compound	symmetry	case	functional	remark	result
Ir (iridium)	Fm-3m	random distribution of interstitial carbon, 12.0 per 100 lattice sites	PBEsol	-	RMS atomic displacement from lattice sites 0.12 Å; largest principal strain against the perfect crystal at equal volume (in any cell, uncertain by up to 2 points) 0.4 %; average number of iridium atoms coordinating an interstitial 5.9
the gas-phase dissociation C2F5Br⁺ → C2F5⁺ + Br	-	parent molecule: bromopentafluoroethane	ωB97M-V//ωB97X-D3(BJ)	not checked against measurements	0 K dissociation energy 0.79 eV
indium impurity at the (10-12)[1-210] symmetric tilt boundary in hexagonal close-packed ruthenium	-	substituting for Ru 2.9 Å from the boundary plane, one solute atom per 0.69 nm²	r²SCAN	this method missed its lab check	impurity segregation energy with respect to the substitutional position in bulk Ru (negative = attractive) -0.23 eV
Ge(111), with one Cl on each top Ge atom	-	etch step (*Ge)3GeCl + Cl2(g) → (*Ge)2GeCl2 + *GeCl (Cl2 breaking the Ge-Ge back bond), 1.25 nm² cell	r2SCAN+rVV10	a ligand bridges two atoms, which the equation doesn't show; other bonds change too	zero-point correction to ΔE<sub>r</sub>, infinitely separated reactants to product 0.03 eV